Calculated properties

| crystal | space group | theory | remark | net magnetization [Bohr magnetons per atom] |
|---|---|---|---|---|
| RbMnIO6 | No. 149 | r2SCAN meta-GGA | - | 0.0 |
| SrGdNiO4 | No. 107 | r2SCAN meta-GGA | the magnetic order is undecided | 1.1 |
| YPtAs | No. 186 | DFT (PBE) | - | 0.0 |
| Tl2AgAsS4 | No. 121 | r²SCAN+rVV10 | - | 0.0 |
| Ag2Se | No. 155 | DFT (PBE) | - | 0.0 |
| LiCrMoCl7 | P2/c | r2SCAN meta-GGA | - | 0.3 |
| Mg4Au5Sn4 | P-43m | DFT (PBE) | - | 0.0 |
| Ra2OsO5 | No. 123 | r2SCAN meta-GGA | - | 0.0 |
| AlVO4 | No. 216 | DFT (PBE) | - | 0.0 |
| GdGaAl | No. 187 | r2SCAN meta-GGA | - | 0.0 |
| Li3AlN2 | No. 122 | DFT (PBE) | - | 0.0 |
| Mn4NBr5 | No. 164 | r²SCAN+U+rVV10 | - | 0.0 |
| MgP4 | No. 92 | r2SCAN meta-GGA | - | 0.0 |
| BaTiS3 | No. 20 | HSE06 hybrid DFT | - | 0.0 |
| BaCdO2 | No. 62 | DFT (PBE) | - | 0.0 |
| ScB4 | No. 127 | DFT (PBE) | - | 0.0 |